Simulation summary

formula	case	theory	remark	result
atomic B adlayer on Co(0001)	slab area 0.85 × 10⁻¹⁴ cm² per cell	rev-vdW-DF2	not checked against measurements; lies above a mixture of thinner and denser layers in rev-vdW-DF2	average formation energy per adsorbate at a coverage of 4.7 nm⁻², relative to gas-phase BH3 and H2 -0.91 eV; average formation energy per adsorbate at a coverage of 7.1 nm⁻², relative to gas-phase BH3 and H2 -1.06 eV
layer of O adatoms on the Mo/N-terminated β-Mo2N(001) surface	slab area 1.08 × 10⁻¹⁴ cm² per cell	RPBE//rev-vdW-DF2	not checked against measurements; the surface itself rearranges; at best metastable in rev-vdW-DF2; the program warned about an electronic state; may be far too high, as forms that rebuild the surface were set aside	average formation energy per adsorbate at a coverage of 17.6 nm⁻², relative to gas-phase O2 -2.17 eV
atomic H adlayer on Ni(111)	slab area 0.85 × 10⁻¹⁴ cm² per cell	r2SCAN+rVV10//rev-vdW-DF2	not checked against measurements	average formation energy per adsorbate at a coverage of 1.2 nm⁻², relative to gas-phase H2 -0.60 eV; average formation energy per adsorbate at a coverage of 4.7 nm⁻², relative to gas-phase H2 -0.63 eV; average formation energy per adsorbate at a coverage of 7.1 nm⁻², relative to gas-phase H2 -0.64 eV; average formation energy per adsorbate at a coverage of 9.4 nm⁻², relative to gas-phase H2 -0.64 eV; average formation energy per adsorbate at a coverage of 11.8 nm⁻², relative to gas-phase H2 -0.64 eV; average formation energy per adsorbate at a coverage of 14.2 nm⁻², relative to gas-phase H2 -0.63 eV
Al(CH3) on Rh(211)	slab area 1.07 × 10⁻¹⁴ cm² per cell	r2SCAN+rVV10//rev-vdW-DF2	not checked against measurements; at best metastable in rev-vdW-DF2; a forced packing, past saturation; the slab's lower magnetic state isn't used	ΔEf per adsorbate at 12.2 nm^-2 vs. Al(s), CH4(g), H2(g), mean -1.04 eV
adlayer of Cp on Ni-terminated δ-Ni2Si(100) (axes b < a < c)	slab area 1.57 × 10⁻¹⁴ cm² per cell	rev-vdW-DF2	not checked against measurements; at best metastable in rev-vdW-DF2; a forced packing, past saturation	average formation energy per adsorbate at a coverage of 5.1 nm⁻², relative to gas-phase CH4 and H2 5.87 eV
adlayer of CoCp on Co/Si-terminated CoSi2(110)	slab area 1.21 × 10⁻¹⁴ cm² per cell	rev-vdW-DF2	not checked against measurements	ΔEf per adsorbate at 0.8 nm^-2 vs. Co(s), CH4(g), H2(g), mean 4.14 eV; ΔEf per adsorbate at 1.6 nm^-2 vs. Co(s), CH4(g), H2(g), mean 4.22 eV; ΔEf per adsorbate at 2.5 nm^-2 vs. Co(s), CH4(g), H2(g), mean 4.42 eV; ΔEf per adsorbate at 3.3 nm^-2 vs. Co(s), CH4(g), H2(g), mean 4.61 eV
layer of atomic carbon adsorbed on silicon-terminated C49-TiSi2(021) (cell axes ordered a < c < b)	slab area 1.36 × 10⁻¹⁴ cm² per cell	r2SCAN+rVV10//rev-vdW-DF2	not checked against measurements; the surface itself rearranges; lies above a mixture of thinner and denser layers in rev-vdW-DF2	average formation energy per adsorbate at a coverage of 8.1 nm⁻², relative to gas-phase CH4 and H2 2.03 eV
adlayer of CuCp on Al-terminated θ-CuAl2(001)	slab area 1.83 × 10⁻¹⁴ cm² per cell	RPBE//rev-vdW-DF2	not checked against measurements	ΔEf per adsorbate at 0.5 nm^-2 vs. Cu(s), CH4(g), H2(g), mean 6.24 eV; ΔEf per adsorbate at 1.6 nm^-2 vs. Cu(s), CH4(g), H2(g), mean 6.58 eV; ΔEf per adsorbate at 2.7 nm^-2 vs. Cu(s), CH4(g), H2(g), mean 6.33 eV; ΔEf per adsorbate at 3.3 nm^-2 vs. Cu(s), CH4(g), H2(g), mean 6.75 eV
an adlayer of MeCp on Ru(0001)	1.59 nm² cell	RPBE//rev-vdW-DF2	not checked against measurements	average formation energy per adsorbate at a coverage of 0.6 nm⁻², relative to gas-phase CH4 and H2 6.33 eV; average formation energy per adsorbate at a coverage of 1.3 nm⁻², relative to gas-phase CH4 and H2 6.43 eV; average formation energy per adsorbate at a coverage of 1.9 nm⁻², relative to gas-phase CH4 and H2 6.55 eV; average formation energy per adsorbate at a coverage of 2.5 nm⁻², relative to gas-phase CH4 and H2 6.68 eV; average formation energy per adsorbate at a coverage of 3.1 nm⁻², relative to gas-phase CH4 and H2 7.23 eV; average formation energy per adsorbate at a coverage of 4.4 nm⁻², relative to gas-phase CH4 and H2 8.01 eV
CH3O/t-WSi2(112), Si-terminated surface	slab area 1.24 × 10⁻¹⁴ cm² per cell	RPBE//rev-vdW-DF2	not checked against measurements; the surface itself rearranges	mean formation energy per adsorbate at 5.6 per nm², referenced to CH4(g), H2O(g) and H2(g) 0.43 eV; mean formation energy per adsorbate at 6.4 per nm², referenced to CH4(g), H2O(g) and H2(g) 0.54 eV; mean formation energy per adsorbate at 7.2 per nm², referenced to CH4(g), H2O(g) and H2(g) 0.69 eV; mean formation energy per adsorbate at 8.0 per nm², referenced to CH4(g), H2O(g) and H2(g) 0.78 eV; mean formation energy per adsorbate at 9.6 per nm², referenced to CH4(g), H2O(g) and H2(g) 1.08 eV
atomic N adlayer on Si-terminated hexagonal MoSi2(10-11)	slab area 1.07 × 10⁻¹⁴ cm² per cell	RPBE//rev-vdW-DF2	not checked against measurements; the surface itself rearranges	average formation energy per adsorbate at a coverage of 14.1 nm⁻², relative to gas-phase N2 -0.51 eV
N(CH3)2 adlayer on the Al/Ni-terminated NiAl(110) surface	slab area 0.94 × 10⁻¹⁴ cm² per cell	RPBE//rev-vdW-DF2	not checked against measurements; the surface itself rearranges; at best metastable in rev-vdW-DF2; a forced packing, past saturation	mean formation energy per adsorbate at 7.5 per nm², referenced to CH4(g), NH3(g) and H2(g) 4.54 eV
adlayer of Cp on Si-terminated TiSi(210) (axes b < c < a)	slab area 0.97 × 10⁻¹⁴ cm² per cell	r2SCAN+rVV10//rev-vdW-DF2	not checked against measurements	average formation energy per adsorbate at a coverage of 1.0 nm⁻², relative to gas-phase CH4 and H2 5.38 eV
an adlayer of SiCl on Ni/Si-terminated NiSi(111)	1.16 nm² cell	rev-vdW-DF2	not checked against measurements; at best metastable in rev-vdW-DF2	mean formation energy per adsorbate at 10.4 per nm², referenced to SiH4(g), HCl(g) and H2(g) -0.93 eV
P/RhSi(011) with Si termination (MnP-type, b < a < c setting)	slab area 1.58 × 10⁻¹⁴ cm² per cell	RPBE//rev-vdW-DF2	not checked against measurements; at best metastable in rev-vdW-DF2; lies above a mixture of thinner and denser layers in rev-vdW-DF2	average formation energy per adsorbate at a coverage of 15.8 nm⁻², relative to gas-phase PH3 and H2 -0.03 eV
adlayer of TaCp on Al-terminated Al3Ta(110)	slab area 1.4 × 10⁻¹⁴ cm² per cell	r2SCAN+rVV10//rev-vdW-DF2	not checked against measurements; a forced packing, past saturation	ΔEf per adsorbate at 5.0 nm^-2 vs. Ta(s), CH4(g), H2(g), mean 6.67 eV